Within r²SCAN molecular dynamics, the recoil ejection of SiF2 from the surface of reconstructed amorphous SiO2 with free OH, plus 5.5 HF per nm² (19.89 eV recoil of SiF2 as a whole along the outward surface normal, 2 Si-O bonds to the surface, Si 2.10 Å below the highest atom, 1.45 nm² cell, 0 K, single trajectory, departing fragment = kicked atoms plus any ligands still attached, minus any atoms that broke away) (remark: a learned potential made the glass) is found to have a magnetic moment within the departing fragment's atomic spheres at 7.09 fs of 0.00 Bohr magnetons, a magnetic moment within the departing fragment's atomic spheres at 14.27 fs of 0.00 Bohr magnetons, a magnetic moment within the departing fragment's atomic spheres at 22.92 fs of 0.00 Bohr magnetons, a magnetic moment within the departing fragment's atomic spheres at 32.37 fs of 0.16 Bohr magnetons, a magnetic moment within the departing fragment's atomic spheres at 44.34 fs of 0.16 Bohr magnetons and a magnetic moment within the departing fragment's atomic spheres at 57.84 fs of 0.20 Bohr magnetons. The recoil ejection of AlBr2 from the surface of (111) surface of aluminum, initially bare, with 10.9 bromine atoms added per square nanometer (1.834 eV recoil of AlBr2 as a whole along the outward surface normal, 2 Al-Br bonds to the surface, Al 2.06 Å below the highest atom, 0.83 nm² cell, 0 K, single trajectory, departing fragment = kicked atoms plus any ligands still attached, minus any atoms that broke away) was studied in r²SCAN molecular dynamics (remark: may be off, as the trajectory didn't conserve energy well), where its magnetic moment within the departing fragment's atomic spheres at 39.03 fs equals 0.00 Bohr magnetons, its magnetic moment within the departing fragment's atomic spheres at 89.67 fs equals 0.00 Bohr magnetons, its magnetic moment within the departing fragment's atomic spheres at 179.27 fs equals 0.00 Bohr magnetons, its magnetic moment within the departing fragment's atomic spheres at 522.1 fs equals 0.00 Bohr magnetons, its magnetic moment within the departing fragment's atomic spheres at 1133.74 fs equals 0.00 Bohr magnetons and its magnetic moment within the departing fragment's atomic spheres at 1285.68 fs equals 0.00 Bohr magnetons.